First-principles data

Within PBEsol ΔSCF on r2SCAN geometries, an oxygen-site vacancy (VO) in c-indium oxide (charge +2, atom: In with 5 O at 2.09 to 2.15 Å, 2.4 Å from the defect) (remark: such values missed their lab check, which had only other elements) is found to have an In 3d BE shift referenced to the same crystallographic site in the pristine host of 1.05 eV and an In 3d core-level shift with respect to the site-averaged pristine bulk value of 1.02 eV.
An In atom (neighbours O at 2.10, 2.12, 2.15, 2.16, 2.23 and 2.56 Å; nearest metal Ga at 3.09 Å; 2.56 Å from the defect) at interstitial H (charge +1; as a hydroxyl; nearest metals Zn at 2.5 Å, In at 2.6 Å, Zn at 2.6 Å, In at 2.8 Å and In at 3.0 Å) in a-InGaZnO4 (low density, 4.75 g/cc) was studied in LAK ΔSCF on r2SCAN geometries (remark: not checked against measurements; a learned potential made the glass; without the cell's charged background, about 0.2 eV higher per unit of positive charge), where its ΔBE(In 3d) relative to the In mean in the defect-free film equals 0.34 eV.
An In atom (with a share of the trapped electrons; neighbours O at 2.07, 2.09, 2.13 and 2.61 Å; nearest metal In at 2.75 Å; 3.02 Å from the defect) at interstitial H (charge -1; as a hydroxyl; nearest metals In at 2.6 Å, In at 2.7 Å, In at 3.0 Å, Zn at 3.0 Å and In at 3.2 Å) in amorphous In-Ga-Zn oxide (In:Ga:Zn = 4:2:3) was studied in HSE06 ΔSCF on r2SCAN geometries (remark: not checked against measurements; a learned potential made the glass; metals trap two of the electrons, and in HSE06 such forms are almost never as stable as charge +1; without the cell's charged background, about 0.2 eV higher per unit of positive charge), where its ΔBE(In 3d) relative to the In mean in the defect-free film equals -0.58 eV.
Within LAK ΔSCF on r2SCAN geometries, an In atom (neighbours O at 2.06, 2.25, 2.26, 2.27 and 2.29 Å; H at 1.83 Å; nearest metal Zn at 3.12 Å; 1.83 Å from the defect) at interstitial H (charge -1; as H on metal; nearest metals In at 1.8 Å, In at 2.0 Å, In at 2.9 Å, In at 3.0 Å and Ga at 3.0 Å) in a-In–Ga–Zn–O with cation ratio In:Ga:Zn = 4:1:1 (remark: not checked against measurements; a learned potential made the glass; usually not the lowest form at this charge; without the cell's charged background, about 0.2 eV higher per unit of positive charge) is found to have a ΔBE(In 3d) relative to the In mean in the defect-free film of -0.33 eV.
Within r2SCAN ΔSCF, an In atom (with a share of the trapped electrons; neighbours O at 2.32, 2.33, 2.38, 2.43 and 2.61 Å; nearest metal In at 3.11 Å; 3.54 Å from the defect) at interstitial H (charge -1; as a hydroxyl; nearest metals Ga at 2.5 Å, In at 2.6 Å, Ga at 2.7 Å, In at 2.7 Å and In at 3.5 Å) in amorphous indium-gallium oxide (1:2 In:Ga) (remark: not checked against measurements; a learned potential made the glass; metals trap two of the electrons, and in HSE06 such forms are almost never as stable as charge +1; includes a lasting rearrangement of the glass; without the cell's charged background, about 0.2 eV higher per unit of positive charge) is found to have a ΔBE(In 3d) relative to the In mean in the defect-free film of -0.32 eV.
An In atom (with a share of the trapped electrons; neighbours O at 2.04, 2.10 and 2.13 Å; nearest metal Ga at 2.50 Å; 3.95 Å from the defect) at interstitial H (charge -1; as a hydroxyl; nearest metals Ga at 2.5 Å, Ga at 2.5 Å, In at 2.5 Å, In at 2.6 Å and In at 2.7 Å) in amorphous indium-gallium oxide (3:1 In:Ga) was studied in r2SCAN ΔSCF (remark: not checked against measurements; a learned potential made the glass; metals trap two of the electrons, and in HSE06 such forms are almost never as stable as charge +1; without the cell's charged background, about 0.2 eV higher per unit of positive charge), where its ΔBE(In 3d) relative to the In mean in the defect-free film equals -0.31 eV.
An In atom (neighbours O at 2.08, 2.13, 2.14, 2.20 and 2.24 Å; nearest metal Zn at 2.88 Å) in amorphous indium-zinc oxide (1:2 In:Zn) (quenched, defect-free, sample ID 2) was studied in r2SCAN ΔSCF (remark: not checked against measurements; a learned potential made the glass), where its ΔBE(In 3d) relative to the In mean in the defect-free film equals 0.14 eV.
Within HSE06 ΔSCF on r2SCAN geometries, an In atom (with a share of the trapped electrons; neighbours O at 2.07, 2.09 and 2.27 Å; nearest metal Zn at 2.45 Å; 4.27 Å from the defect) at interstitial H (charge -1; as a hydroxyl; nearest metals Ga at 2.5 Å, Zn at 2.6 Å, Zn at 2.6 Å, In at 2.6 Å and Zn at 2.7 Å) in amorphous In-Ga-Zn oxide (In:Ga:Zn = 1:1:4) (remark: not checked against measurements; a learned potential made the glass; it may ionize in a larger cell; metals trap two of the electrons, and in HSE06 such forms are almost never as stable as charge +1; without the cell's charged background, about 0.2 eV higher per unit of positive charge) is found to have a ΔBE(In 3d) relative to the In mean in the defect-free film of -0.84 eV.
An In atom (with a share of the trapped electrons; neighbours O at 2.10, 2.27 and 2.35 Å; H at 2.28 Å; nearest metal In at 2.92 Å; 1.86 Å from the defect) at an O vacancy holding one H (charge -1; as H on metal; the missing O was bonded to 4 In; nearest metals In at 1.9 Å, In at 2.1 Å, In at 2.3 Å, In at 2.6 Å and Zn at 3.1 Å) in amorphous indium-zinc oxide (1:1 In:Zn) was studied in LAK ΔSCF on r2SCAN geometries (remark: not checked against measurements; a learned potential made the glass; it may ionize in a larger cell; metals trap two of the electrons, and in HSE06 such forms are almost never as stable as charge +1; without the cell's charged background, about 0.2 eV higher per unit of positive charge), where its ΔBE(In 3d) relative to the In mean in the defect-free film equals -0.34 eV.
Within r2SCAN ΔSCF, an In atom (neighbours O at 2.08, 2.12, 2.17, 2.17 and 2.18 Å; nearest metal In at 3.24 Å; 2.22 Å from the defect) at an O vacancy (charge +2; the missing O was bonded to 2 In and 1 Ga; nearest metals Ga at 1.9 Å, In at 2.2 Å, In at 2.2 Å, In at 3.4 Å and In at 3.8 Å) in a-In–Ga–Zn–O with cation ratio In:Ga:Zn = 3:1:1 (remark: not checked against measurements; a learned potential made the glass; includes a lasting rearrangement of the glass; without the cell's charged background, about 0.2 eV higher per unit of positive charge) is found to have a ΔBE(In 3d) relative to the In mean in the defect-free film of 0.16 eV.
Within r2SCAN ΔSCF, an In atom (with a share of the trapped electrons; neighbours O at 2.12, 2.14 and 2.16 Å; H at 2.11 Å; nearest metal In at 2.83 Å; 2.11 Å from the defect) at an O vacancy holding one H (charge -1; as H on metal; the missing O was bonded to 2 In and 1 Ga; nearest metals Ga at 1.7 Å, In at 2.3 Å, In at 2.4 Å, Ga at 3.1 Å and In at 3.2 Å) in amorphous indium-gallium oxide (1:1 In:Ga) (remark: not checked against measurements; a learned potential made the glass; metals trap two of the electrons, and in HSE06 such forms are almost never as stable as charge +1; without the cell's charged background, about 0.2 eV higher per unit of positive charge) is found to have a ΔBE(In 3d) relative to the In mean in the defect-free film of -0.15 eV.
An In atom (neighbours O at 2.13, 2.19, 2.23, 2.26 and 2.32 Å; H at 1.87 Å; nearest metal In at 3.29 Å; 1.87 Å from the defect) at interstitial H (charge -1; as H on metal; nearest metals In at 1.9 Å, In at 1.9 Å, In at 2.8 Å, Zn at 3.0 Å and Zn at 3.2 Å) in a-In–Ga–Zn–O with cation ratio In:Ga:Zn = 5:1:6 was studied in HSE06 ΔSCF on r2SCAN geometries (remark: not checked against measurements; a learned potential made the glass; usually not the lowest form at this charge; without the cell's charged background, about 0.2 eV higher per unit of positive charge), where its ΔBE(In 3d) relative to the In mean in the defect-free film equals 0.19 eV.
An In atom (with a share of the trapped electrons; neighbours O at 2.12, 2.23, 2.25, 2.25 and 2.29 Å; nearest metal Zn at 3.07 Å; 2.61 Å from the defect) at interstitial H (charge -1; as a hydroxyl; nearest metals In at 2.5 Å, In at 2.6 Å, In at 2.6 Å, In at 2.7 Å and Zn at 3.4 Å) in amorphous In-Ga-Zn oxide (In:Ga:Zn = 5:1:3) was studied in HSE06 ΔSCF on r2SCAN geometries (remark: not checked against measurements; a learned potential made the glass; it may ionize in a larger cell; metals trap two of the electrons, and in HSE06 such forms are almost never as stable as charge +1; includes a lasting rearrangement of the glass; without the cell's charged background, about 0.2 eV higher per unit of positive charge), where its ΔBE(In 3d) relative to the In mean in the defect-free film equals -0.53 eV.
Within r2SCAN ΔSCF, an In atom (neighbours O at 2.11, 2.12, 2.15 and 2.19 Å; H at 1.80 Å; nearest metal Zn at 3.00 Å; 1.8 Å from the defect) at interstitial H (charge -1; as H on metal; nearest metals In at 1.8 Å, Zn at 2.0 Å, In at 2.8 Å, Ga at 2.9 Å and Zn at 3.2 Å) in a-In–Ga–Zn–O with cation ratio In:Ga:Zn = 1:3:2 (remark: not checked against measurements; a learned potential made the glass; usually not the lowest form at this charge; without the cell's charged background, about 0.2 eV higher per unit of positive charge) is found to have a ΔBE(In 3d) relative to the In mean in the defect-free film of -0.23 eV.
An In atom (with a share of the trapped electrons; neighbours O at 2.17, 2.18, 2.18 and 2.28 Å; nearest metal Zn at 2.86 Å; 1.93 Å from the defect) at an O vacancy (charge 0; the missing O was bonded to 2 In and 2 Zn; nearest metals Zn at 1.6 Å, Zn at 1.8 Å, In at 1.9 Å, In at 2.8 Å and Zn at 2.9 Å) in amorphous indium-zinc oxide (1:3 In:Zn) was studied in HSE06 ΔSCF on r2SCAN geometries (remark: not checked against measurements; a learned potential made the glass), where its ΔBE(In 3d) relative to the In mean in the defect-free film equals 0.03 eV.
Within r2SCAN ΔSCF, an In atom (with a share of the trapped electrons; neighbours O at 2.09, 2.13, 2.18 and 2.41 Å; nearest metal In at 2.86 Å; 1.47 Å from the defect) at an O vacancy (charge 0; the missing O was bonded to 3 In and 1 Ga; nearest metals In at 1.5 Å, In at 1.9 Å, Ga at 2.4 Å, In at 2.8 Å and Zn at 3.2 Å) in a-In–Ga–Zn–O with cation ratio In:Ga:Zn = 2:1:1 (remark: not checked against measurements; a learned potential made the glass; includes a lasting rearrangement of the glass) is found to have a ΔBE(In 3d) relative to the In mean in the defect-free film of -0.20 eV.